Simulation summary

Calculations on an orthorhombic (Pca2_1) Hf0.5Zr0.5O2(001) ferroelectric capacitor with Ti-terminated TiN(111) electrodes at zero bias (8 cation planes thick, ordered alloy, rock-salt TiN strained to fit the film, abrupt single-domain model, polarization counted from cubic fluorite, polarized from bottom to top, with one added O atom in the bottom electrode, one per 79 Å², neutral cell, planes counted from the interface that the polarization points away from) with r2SCAN+rVV10 (remark: not checked against measurements; an electrode reconstructed; the defect may be spread over several sites; the film became distorted at an interface) yield an average cation charge from Bader analysis in cation layer 1 of 2.27 e, an average cation charge from Bader analysis in cation layer 2 of 2.67 e, an average cation charge from Bader analysis in cation layer 3 of 2.67 e, an average cation charge from Bader analysis in cation layer 4 of 2.67 e, an average cation charge from Bader analysis in cation layer 5 of 2.67 e and an average cation charge from Bader analysis in cation layer 6 of 2.64 e.
With r2SCAN+rVV10, we obtain for an MFM capacitor at 0 V (ferroelectric: Pca21 Hf0.5Zr0.5O2 (111), both electrodes: Rh (111)) (6 cation planes thick, ordered alloy, fcc Rh strained to fit the film, abrupt single-domain model, polarization counted from cubic fluorite, with 1/2 N added for each outermost cation at its top interface, polarized toward the top interface, planes counted from the interface that the polarization points away from) (remark: not checked against measurements) an average cation charge from Bader analysis in cation layer 1 of 2.59 e, an average cation charge from Bader analysis in cation layer 2 of 2.67 e, an average cation charge from Bader analysis in cation layer 3 of 2.67 e, an average cation charge from Bader analysis in cation layer 4 of 2.67 e, an average cation charge from Bader analysis in cation layer 5 of 2.67 e and an average cation charge from Bader analysis in cation layer 6 of 2.60 e.
Calculations on an MFM capacitor at 0 V (ferroelectric: Pca21 Hf0.5Zr0.5O2 (001), both electrodes: Ni (001)) (6 cation layers, ordered alloy, fcc Ni strained to match the film, abrupt interfaces, single domain, polarization referenced to cubic fluorite, layers numbered along the polarization direction) with r2SCAN+rVV10 (remark: not checked against measurements) yield an average cation charge from Bader analysis in cation layer 1 of 2.58 e, an average cation charge from Bader analysis in cation layer 2 of 2.67 e, an average cation charge from Bader analysis in cation layer 3 of 2.67 e, an average cation charge from Bader analysis in cation layer 4 of 2.67 e, an average cation charge from Bader analysis in cation layer 5 of 2.67 e and an average cation charge from Bader analysis in cation layer 6 of 2.41 e.
With r2SCAN+rVV10, we obtain for an orthorhombic (Pca2_1) HfO2(001) ferroelectric capacitor with Ti-terminated TiN(111) electrodes at zero bias (8 cation planes thick, rock-salt TiN strained to fit the film, abrupt single-domain model, polarization counted from cubic fluorite, with 1/2 F added for each outermost cation at its top interface, polarized away from the top interface, planes counted from the interface that the polarization points away from) (remark: not checked against measurements) an average cation charge from Bader analysis in cation layer 1 of 2.41 e, an average cation charge from Bader analysis in cation layer 2 of 2.66 e, an average cation charge from Bader analysis in cation layer 3 of 2.66 e, an average cation charge from Bader analysis in cation layer 4 of 2.66 e, an average cation charge from Bader analysis in cation layer 5 of 2.66 e and an average cation charge from Bader analysis in cation layer 6 of 2.65 e.
With r2SCAN+rVV10, we obtain for the short-circuited WSi2/o-HfO2/WSi2 heterostructure (polar Pca2_1 phase, Si-terminated electrodes, all layers (001)-oriented) (8 cation planes thick, tetragonal WSi2 strained to fit the film, abrupt single-domain model, polarization counted from cubic fluorite, polarized from bottom to top, with one O moved from the film's outermost layer into the electrode at the top interface, one per 52 Å², neutral cell, planes counted from the interface that the polarization points away from) (remark: not checked against measurements) an average cation charge from Bader analysis in cation layer 1 of 2.53 e, an average cation charge from Bader analysis in cation layer 2 of 2.66 e, an average cation charge from Bader analysis in cation layer 3 of 2.66 e, an average cation charge from Bader analysis in cation layer 4 of 2.66 e, an average cation charge from Bader analysis in cation layer 5 of 2.66 e and an average cation charge from Bader analysis in cation layer 6 of 2.66 e.
Calculations on a short-circuited Mo(110)/Hf0.5Zr0.5O2(001)/Mo(110) capacitor with a polar Pca2_1 film (8 cation planes thick, ordered alloy, bcc Mo strained to fit the film, abrupt single-domain model, polarization counted from cubic fluorite, with Sr in place of all the outermost cations and 1 O removed for each outermost cation at its top interface, polarized toward the top interface, planes counted from the interface that the polarization points away from) with r2SCAN+rVV10 (remark: not checked against measurements; the film became distorted at an interface) yield an average cation charge from Bader analysis in cation layer 1 of 2.47 e, an average cation charge from Bader analysis in cation layer 2 of 2.67 e, an average cation charge from Bader analysis in cation layer 3 of 2.67 e, an average cation charge from Bader analysis in cation layer 4 of 2.67 e, an average cation charge from Bader analysis in cation layer 5 of 2.67 e and an average cation charge from Bader analysis in cation layer 6 of 2.67 e.
Calculations on a shorted MIM capacitor with a wurtzite Al0.67Sc0.33N(0001) dielectric and Pt(111) electrodes (8 cation planes thick, ordered alloy with zigzag chains of the rarer cation, fcc Pt strained to fit the film, abrupt single-domain model, with Al in place of the metal of the electrode's first plane at its top interface, polarized toward the top interface, planes counted from the interface that the polarization points away from) with r2SCAN+rVV10 (remark: not checked against measurements; an electrode reconstructed) yield an average cation charge from Bader analysis in cation layer 1 of 2.23 e, an average cation charge from Bader analysis in cation layer 2 of 2.23 e, an average cation charge from Bader analysis in cation layer 3 of 2.23 e, an average cation charge from Bader analysis in cation layer 4 of 2.23 e, an average cation charge from Bader analysis in cation layer 5 of 2.23 e and an average cation charge from Bader analysis in cation layer 6 of 2.23 e.
Calculations on a shorted capacitor of wurtzite Al0.67Sc0.33N (0001) between Mo(110) electrodes (8 cation planes thick, ordered alloy with zigzag chains of the rarer cation, bcc Mo strained to fit the film, abrupt single-domain model, with 1 N removed and 1 O added for each outermost cation at its top interface, polarized away from the top interface, planes counted from the interface that the polarization points away from) with r2SCAN+rVV10 (remark: not checked against measurements) yield an average cation charge from Bader analysis in cation layer 1 of 2.22 e, an average cation charge from Bader analysis in cation layer 2 of 2.23 e, an average cation charge from Bader analysis in cation layer 3 of 2.22 e, an average cation charge from Bader analysis in cation layer 4 of 2.22 e, an average cation charge from Bader analysis in cation layer 5 of 2.23 e and an average cation charge from Bader analysis in cation layer 6 of 2.23 e.
Calculations on an MFM capacitor at 0 V (ferroelectric: Pca21 Hf0.5Zr0.5O2 (111), both electrodes: Ir (111)) (6 cation planes thick, ordered alloy, fcc Ir strained to fit the film, abrupt single-domain model, polarization counted from cubic fluorite, with 1/2 O removed and 1/2 N added for each outermost cation at its top interface, polarized toward the top interface, planes counted from the interface that the polarization points away from) with r2SCAN+rVV10 (remark: not checked against measurements) yield an average cation charge from Bader analysis in cation layer 1 of 2.60 e, an average cation charge from Bader analysis in cation layer 2 of 2.67 e, an average cation charge from Bader analysis in cation layer 3 of 2.67 e, an average cation charge from Bader analysis in cation layer 4 of 2.67 e, an average cation charge from Bader analysis in cation layer 5 of 2.67 e and an average cation charge from Bader analysis in cation layer 6 of 2.50 e.
Calculations on a short-circuited capacitor of tetragonal P4mm PbZr0.5Ti0.5O3(001) with O-terminated IrO2(101) electrodes (11 cation planes thick, ending in PbO, ordered alloy, rutile IrO2 strained to fit the film, single domain, planes counted from the interface that the polarization points away from) with r2SCAN+rVV10 (remark: not checked against measurements; the electrode is strained by up to 5.9%; an interface reacted) yield an average cation charge from Bader analysis in cation layer 1 of 1.55 e, an average cation charge from Bader analysis in cation layer 2 of 2.43 e, an average cation charge from Bader analysis in cation layer 3 of 1.41 e, an average cation charge from Bader analysis in cation layer 4 of 2.45 e, an average cation charge from Bader analysis in cation layer 5 of 1.40 e and an average cation charge from Bader analysis in cation layer 6 of 2.46 e.
With r2SCAN+rVV10, we obtain for an orthorhombic (Pca2_1) Hf0.5Zr0.5O2(001) ferroelectric capacitor with Ta-terminated TaN(111) electrodes at zero bias (8 cation planes thick, ordered alloy, rock-salt TaN strained to fit the film, abrupt single-domain model, polarization counted from cubic fluorite, with 1/2 F added for each outermost cation at its top interface, polarized away from the top interface, planes counted from the interface that the polarization points away from) (remark: not checked against measurements; an electrode reconstructed) an average cation charge from Bader analysis in cation layer 1 of 2.53 e, an average cation charge from Bader analysis in cation layer 2 of 2.67 e, an average cation charge from Bader analysis in cation layer 3 of 2.67 e, an average cation charge from Bader analysis in cation layer 4 of 2.67 e, an average cation charge from Bader analysis in cation layer 5 of 2.67 e and an average cation charge from Bader analysis in cation layer 6 of 2.67 e.
Calculations on a shorted MIM capacitor with a wurtzite Zn0.67Mg0.33O(0001) dielectric and Rh(111) electrodes (t = 8 cation layers, ordered zigzag chains of minority cations, fcc Rh strained to film, monodomain, abrupt interfaces, layers numbered along +P) with r2SCAN+rVV10 (remark: not checked against measurements) yield an average cation charge from Bader analysis in cation layer 1 of 1.40 e, an average cation charge from Bader analysis in cation layer 2 of 1.41 e, an average cation charge from Bader analysis in cation layer 3 of 1.41 e, an average cation charge from Bader analysis in cation layer 4 of 1.41 e, an average cation charge from Bader analysis in cation layer 5 of 1.41 e and an average cation charge from Bader analysis in cation layer 6 of 1.41 e.
Calculations on a shorted capacitor of tetragonal (P4mm) PbTiO3 (001) on SrO-ended SrRuO3(001) and under SrO-ended SrMoO3(001) (17 cation planes thick, ending in TiO2, cubic perovskite SrRuO3 and cubic perovskite SrMoO3 strained to fit the film, abrupt single-domain model, polarized away from the top interface, reached by spontaneous reversal from the opposite polarity, planes counted from the interface that the polarization points away from) with r2SCAN+rVV10 (remark: not checked against measurements) yield an average cation charge from Bader analysis in cation layer 1 of 2.30 e, an average cation charge from Bader analysis in cation layer 2 of 1.43 e, an average cation charge from Bader analysis in cation layer 3 of 2.30 e, an average cation charge from Bader analysis in cation layer 4 of 1.43 e, an average cation charge from Bader analysis in cation layer 5 of 2.31 e and an average cation charge from Bader analysis in cation layer 6 of 1.43 e.